At the r2SCAN level, HfTi2Fe6Sn3 [Immm, orthorhombic] shows a largest normal-mode wavenumber at the simulation cell's Brillouin-zone center of 290.0 cm-1 and a mixing energy relative to TiFe2Sn and HfFe2Sn in the Fm-3m structure of 7.764 meV/atom.
At the LDA level, ordered Cd0.25Zn0.75Se0.25Te0.75 [Amm2, orthorhombic] shows a lowest Γ-point phonon frequency excluding acoustic modes (imaginary reported as negative) of 36.26 cm-1.
At the HSE06 level, BaSrCu2Ga2 [P-3m1] (on the lattice of BaSrPd2Ga2) shows a computed energy gap of 0.00 eV.
According to PBEsol, Pd3Au [I4/mmm, tetragonal] (pressure: 4 GPa) (remark: without LO-TO splitting) has an ω_max(Γ) of 222 cm-1.
At the LDA level, BeHgS2 [P-4m2, tetragonal] shows a lowest Γ-point phonon frequency excluding acoustic modes (imaginary reported as negative) of 70.95 cm-1.
According to PBEsol, Pd5Sn [C2/m] has a D(E) averaged from about 0.2 eV below to about 0.2 eV above EF of 0.711 states/eV per atom.
At the PBEsol level, BaPdSnSi2 [I4mm] (on the lattice of BaPdGeSi2) shows a bulk resistivity at room temperature of 17.4 micro-ohm cm.
According to OFR2, SrZrSeO6 [P312, trigonal] has a hole effective mass mh* harmonically averaged over directions of 5.302 m0.
At the HISS level, CdYZn4 [P6/mmm] (remark: without LO-TO splitting) shows an ω_max(Γ) of 200 cm-1.
According to PBEsol, NaYIn2I6 [R3] has an E_form of -1.15 eV/atom.
According to HSE06, Sc2Ag3 [I4/mmm, tetragonal] (pressure: 5 GPa) has an average volume per atom of 18.5 Å3/atom.
At the PET-OMAD-S (machine-learned potential) level, Zr4GeC2As [P-6m2, hexagonal] shows a bulk modulus B of 148 GPa.
At the r2SCAN level, Mg2ZnO3 [P3m1, trigonal] (pressure: 3 GPa) shows a cell parameter a of 3.248 Å, a unit-cell parameter c of 15.16 Å, a density of 3.883 g/cc, an average nearest-neighbor distance ⟨dNN⟩ of 1.956 Å, a minimum first-shell coordination distance d_min of Mg of 1.945 Å and a maximum first-shell Mg–neighbour separation r_max of 1.973 Å.
According to PBEsol, ordered Hf1.5Zr0.5MoN3 [P-6m2, hexagonal] (remark: doubtful) has a phonon contribution to the basal-plane electrical resistivity at room temperature of 153.9 micro-ohm cm, a phonon-induced electrical resistivity in the c direction at room temperature of 151.6 micro-ohm cm, an electron-phonon coupling constant λ of 1.309 and an electron mean free path at room temperature of 1.379 nm.
At the PBEsol level, NbTiC2 [Pmmn, orthorhombic] shows a bulk modulus B of 295 GPa.
At the PBEsol level, TiTa2V3N6 [P3m1, trigonal] shows an E_form of -1.35 eV/atom.
According to PET-MAD-S 1.6 (machine-learned potential), HfZrRuZn [I4/mmm, tetragonal] (remark: without LO-TO splitting) has an ω_max(Γ) of 207 cm-1.
At the LDA level, RuIrAu2 [I-4m2] shows an elastic Debye temperature θD of 255.7 K.
According to LDA, Tl3BO3 [P63/m] has an E_form of -1.44 eV/atom.
According to PBEsol, Y6C2NO3 [C2/m, monoclinic] has an E_form of -2.07 eV/atom.
At the r2SCAN level, In4P2BiSb [P-4m2, tetragonal] (remark: without LO-TO splitting) shows an ω_max(Γ) of 292 cm-1.
At the GW (G0W0@r2SCAN) level, AsCl2Br [P1] shows a computed energy gap of 4.12 eV.
At the PBEsol level, Na2LaBiSe2S2 [P2/m, monoclinic] (remark: doubtful) shows a me* of 0.38 m0.
According to LDA, CuSn2 [Fm-3m] has an average volume per atom of 21.3 Å3/atom.